Formula  Space group  Case  Functional  Remark  Result
(Ca, Si) co-doped layered hexagonal AlN with 8.33% Ca and 8.33% Si on the cation sites, layers held flat  -  in-plane cell vectors of the wurtzite phase's (0001) plane scaled by +2% biaxial strain, one special quasi-random Al40Ca4Si4N48 cell  r²SCAN  not checked against measurements  a 3.208 Å; c-axis lattice constant 4.370 Å
Σ51 (117)[1-10] symmetric tilt grain boundary in CsCl-type IrAl  -  -  RPBE  not checked against measurements  work of separation of the interface 3.46 J m-2
an isolated pair of neutral V and Sb atoms  -  lowest electronic state found  scalar-relativistic r²SCAN  -  HOMO energy at 0.6 Å -4.46 eV; HOMO energy at 0.7 Å -4.60 eV; HOMO energy at 0.8 Å -4.93 eV; HOMO energy at 0.9 Å -5.03 eV; HOMO energy at 1 Å -4.89 eV; HOMO energy at 1.1 Å -3.54 eV
Mo (molybdenum)  Im-3m, No. 229  freestanding 3.94-nm-thick (100)-oriented thin film, thickness 25 ML, temperature 300 K, current direction [001]  RPBE on rescaled r²SCAN geometries  not checked against measurements  ballistic-limit G/W (chemical potential shift Δμ = -0.2 eV) 40.3 G₀/nm; ballistic-limit G/W (chemical potential shift Δμ = -0.1 eV) 43.7 G₀/nm; ballistic-limit G/W (chemical potential shift Δμ = +0.1 eV) 41.7 G₀/nm; ballistic-limit G/W (chemical potential shift Δμ = +0.2 eV) 45.4 G₀/nm
non-crystalline Si2N2O  -  reaction Si-N + NH3 → Si-NH2 + H-N of one molecule with one Si-N bond, reaction at one 1.87 Å bond selected for a low product state, where the attacked Si has 1 O and 3 N ligands and the departing N binds 3 Si at 89° and 153° to that bond  PBE0-D3(BJ) on r²SCAN+rVV10 geometries  the same calculation in r2SCAN+rVV10 missed its lab check on reaction energies; a learned potential made the glass  overall reaction energy from the free gas molecule and guest-free glass to the product (negative if downhill) -1.28 eV
4H-carborundum  P63mc, No. 186  (F_{C}–Vac_{Si}) defect complex, 4H polytype, charge -1, on the Si site with 4 C at 1.88 to 1.89 Å and the C site with 4 Si at 1.88 to 1.90 Å, atom: Si with 3 C at 1.83 to 1.84 Å and 1 F at 1.91 Å, 1.9 Å from the defect  r²SCAN  -  ground-state q_Bader(Si) 2.77 e; Δq_Bader(Si) relative to the pristine bulk 0.03 e
alpha-quartz silicon dioxide  -  C_{Si}, spin magnetic moments of 1 and 0 μB in charge states -1 and -2, respectively  HSE06  it has rearranged away from the named sites; one charge is never the lowest (negative U); the same atoms are lower as another defect; a lower electronic state was found; such energies were too low in their lab check  vertical photoionisation energy for electron release from charge state -2 2.57 eV; vertical emission energy for recombination of a valence band hole with the defect in charge state -2 5.25 eV
H in place of one Al atom 4.2 Å below the Al/Ni-terminated NiAl(110) surface  -  H sits at the side of the vacancy, whose formation is included  BEEF-vdW on rescaled rev-vdW-DF2 geometries  the same calculation in rev-vdW-DF2 missed its lab check on pure metals  substitution energy (H taken from gaseous ½ H2, Al returned to solid Al) 2.75 eV
CoSi2 (cobalt disilicide)  Fm-3m, No. 225  freestanding 1.77-nm-thick (100)-oriented thin film, 13 atomic planes thick, silicon outermost on each side  RPBE on rescaled r²SCAN geometries  this method missed its lab check on elements' work functions  work function 4.68 eV
amorphous HfSiO4  -  reaction Hf-O + NH3 → Hf-NH2 + H-O of one molecule with one Hf-O bond, lowest found in a search over such bonds  rev-vdW-DF2 on r²SCAN+rVV10 geometries  barely checked against measurements; a learned potential made the glass; probably about 0.2 eV too low, to judge by coupled cluster on molecules; the search is unsure in glasses with a metal; the attacked bond doesn't fully break  ETS (vs. free gas + empty glass) -0.14 eV
surface reaction CH3C(O)CHCCHC* + O* ⟶ CH2C(O)CHCCHC* + OH* on the Ir(111) slab  -  -  r²SCAN+rVV10//rev-vdW-DF2  the same calculation in rev-vdW-DF2 missed its lab check; the barrier may be too low, as DFT didn't follow the whole path  transition-state energy relative to the separately adsorbed reactants 1.06 eV
TaMo2B2  P4/mbm, No. 127  r2SCAN-optimized geometry  LAK + Boltzmann transport with a constant mean free path  the same calculation in r2SCAN missed its lab check  initial slope dρ_H/dB of the ordinary Hall resistivity for B ∥ a at 295 K (negative if electron-like) -2.04 ×10⁻¹⁰ m³/C; low-field ordinary RH (295 K, H ∥ c) -2.23 ×10⁻¹⁰ m³/C; ordinary Hall coefficient R0 in the weak-field limit at 295 K, averaged over directions (negative for electron-like carriers) -2.10 ×10⁻¹⁰ m³/C
ordered In0.75Al0.25As  P-43m, No. 215  Ru_{In}, chemically ordered alloy  DD-RSH-CAM  a lower state may be missing; a further charge may be stable  highest stable charge q 1 e; lowest stable defect charge state -1 e
(110) MgO/BeO superlattice in the rock-salt structure  -  layer thicknesses of 1 and 1 cation planes, no external stress, P21 phase, pseudocubic a ≤ b  PBEsol  not checked against measurements; the rock-salt cell is probably only metastable  avg. Mg polar shift ∥ a 0.160 Å; avg. Mg polar shift ∥ b 0.000 Å; c component of the average Mg polar displacement 0.000 Å; ionic contribution to the polarization based on formal charges 56.8 μC cm⁻²
formation of TiN* and H* from adsorbed TiHN on (100)-oriented TiN with N/Ti surface termination  -  -  optB88-vdW//rev-vdW-DF2  this method puts whole depositions too far uphill  ΔE_rxn (species adsorbed separately) 0.99 eV
gas-phase negative ion formation via e⁻ + BH3 → BH2⁻ + H  -  -  B2GP-PLYP-D3(BJ)//ωB97X-D3(BJ)  not checked against measurements; a ground state's spin is unsure  thermodynamic threshold (T = 0 K) 4.26 eV
gas-phase dissociation Ti(NMe2)2(OH)⁺ → Ti(NMe2)2⁺ + OH  -  -  ωB97M-V//ωB97X-D3(BJ)  not checked against measurements  dissociation energy D_0 4.82 eV
interstitial C in a stack of monoclinic HfO2(010) between TiN(001) electrodes  -  2.1 Å from the electrode's outer plane at interface 1, 9.4×10¹³ per cm²  HSE06  one site in one model; the defect moves or rebonds away from this site; includes another atom's leaving its site; includes a wider rearrangement of the stack; not checked against measurements  formation energy at the electrode's Fermi level (against graphite) -0.76 eV
amorphous InGaZnO4 (cooled at 270 K/ps)  -  In atom (with a share of the trapped electrons; neighbours O at 2.07, 2.07 and 2.14 Å; nearest metal In at 2.66 Å; 2.84 Å from the defect) at an O vacancy holding one H (charge -1; as H on metal; the missing O was bonded to 1 In, 1 Ga and 1 Zn; nearest metals Zn at 1.5 Å, Ga at 2.0 Å, In at 2.8 Å, In at 3.2 Å and Ga at 3.3 Å)  r²SCAN  a learned potential made the glass; it may ionize in a larger cell; metals trap two of the electrons, and in HSE06 such forms are almost never as stable as charge +1  gain ΔNs in sphere-integrated s-state occupation, referenced to the same atom in the defect-free system 0.15
ordered Hf0.5Zr0.5O2  Pc, No. 7  (H_{i}–O_{i}) defect complex, polar orthorhombic phase, Hf and Zr in alternate (001) planes, charge 0, spin 1/2, about C1 symmetry, nucleus: Zr with 8 O at 2.08 to 2.25 Å, 2.23 Å from the atom with the most spin  HSE06  this charge is never the stable one  ⁹¹Zr quadrupole coupling constant CQ 23.6 MHz; electric field gradient asymmetry parameter 0.51; Voronoi spin population of the atom -0.011 electrons; s-orbital spin population in the atom's PAW sphere -0.002 electrons; p-orbital spin population in the atom's PAW sphere -0.001 electrons; integrated d spin density inside the atomic PAW sphere -0.008 electrons
cubic boron monoarsenide  F-43m, No. 216  Sb_{B}, chemical potentials referenced to the elemental phases  HSE06  not checked against measurements  formation energy with the Fermi level at midgap 5.33 eV; q minimizing the formation energy E_f(q) at EF = Eg/2 above the VBM 2 e; E_f(q = +2, EF = E_VBM) 3.51 eV; E_f(q = +1, EF = E_VBM) 4.49 eV; E_f(q = 0, EF = E_VBM) 5.91 eV
polar o-HfO2 with 6.25% of the cations replaced by Ce  -  -1% biaxial strain relative to the polar phase's (001) plane, lowest-energy orientation for this phase, one Hf30Ce2O64 SQS cell  r²SCAN+rVV10  -  crystal volume per cation-sublattice site 33.16 Å3; average polar distortion amplitude per anion, measured from the fluorite positions 0.286 Å; average biaxial film stress σf (compressive negative) -4.9 GPa
PdBe12  I4/mmm, No. 139  r2SCAN-optimized geometry  LAK + Boltzmann transport with a constant mean free path  the same calculation in r2SCAN missed its lab check  295 K Hall concentration (unsigned, from the mean Hall coefficient) 2.70 ×10²² cm⁻³; μH(295 K) per nm of mean free path 1.10 cm2/V·s
O2 adsorbed at the bare (110) facet of RuO2  -  0.85 intact molecules per nm²  rev-vdW-DF2  -  minimum O-Ru distance between adsorbate O and surface Ru 2.01 Å